| Crystal | Symmetry | Functional | Volume [Å³/atom] |
|---|---|---|---|
| Cs2Os2O9 | Cm, No. 8 | DFT-r2SCAN | 24 |